Calculated properties

Formula & Symmetry & System & Theory & Remark & Result \\
\hline
Ba1 O6 Pb1 Zr2 & P4/mmm, tetragonal & - & WC & - & calculated band gap 3.24 eV \\
Ni9 Pd1 Pt2 & Cmmm, orthorhombic & - & PBEsol & - & calculated band gap 0.00 eV \\
Ge1 Se1 Sn2 Te2 & P3m1, trigonal & -0.5% biaxial strain parallel to (0001) & GLLB-SC & doubtful & harmonic average of the effective mass of holes over crystal directions 0.093 m₀ \\
titanium arsenide & P6$_{3}$/mmc, hexagonal & uniaxial [1$\bar{1}$00] strain of -0.5% & PBEsol & - & density of electronic states g(E) within roughly 0.2 eV on either side of the Fermi level 0.461 states/eV per atom \\
Mn2AlP2 & Cmmm & - & PBE & - & magnetic moment per atom 0.75 μ_B/atom \\
S1 Se1 Zn2 & R3m, rhombohedral & - & PBE & - & calculated band gap 1.35 eV \\
Bi3 Sb1 Te6 & Pm, monoclinic & - & PBE+D3(BJ) & - & calculated direct gap E$_{g}$,dir 0.173 eV \\
Mo2 O9 Sr3 & R$\bar{3}$c, rhombohedral & - & PET-MAD-S 1.6 (machine-learned potential) & without LO-TO splitting & highest Γ-point phonon frequency 856 cm^-1 \\